Q: What does HSE06@PBE give for LaYAl₂O₆ in I4̄2m, no. 121?
A: The calculated VBM–CBM gap is 5.43 eV.

Q: What does HSE06 give for Li₂NiMn₃O₈ in R3̄m, no. 166 (remark: not the ground state)?
A: The calculated VBM–CBM gap is 2.11 eV.

Task: estimate the PBE result for a nanosheet of InTe.
Answer: calculated VBM–CBM gap 1.37 eV

Task: estimate the revPBE+D3(BJ) result for PbSiBr₆ in C2, no. 5 (with the lattice vectors of PbSiCl₆).
Answer: calculated VBM–CBM gap 1.56 eV

Q: What does WC give for L12 Ni3Ge in Pm-3m?
A: The calculated VBM–CBM gap is 0.00 eV.

Q: What does PBE give for In₅GaN₆ in Pm, no. 6?
A: The calculated VBM–CBM gap is 0.00 eV.

Task: estimate the HSEsol result for LaAgTa₂O₇ in I4̄m2, no. 119 (under uniaxial strain of -2% in the [110] direction).
Answer: calculated VBM–CBM gap 2.67 eV

Task: estimate the HSE06@PBE result for rock-salt AgBr in Fm3̄m, no. 225.
Answer: calculated VBM–CBM gap 1.94 eV
Experimentally, it has a band gap of 2.6 eV (NaCl structure, 298 K).

Q: What does PBE give for GeTiSSe₃ in P3m1, no. 156 (P = 3 GPa)?
A: The calculated VBM–CBM gap is 0.00 eV.

Task: estimate the RPBE result for TaGe in P6₃/mmc, no. 194.
Answer: calculated VBM–CBM gap 0.00 eV

Task: estimate the HSE06@PBE result for InGa₃Al₂N₆ in Cm, no. 8.
Answer: calculated VBM–CBM gap 2.85 eV

Task: estimate the PBE0@PBE result for LiAsF6 in R-3 (-0.8% biaxial strain in the (0001) plane).
Answer: calculated VBM–CBM gap 9.03 eV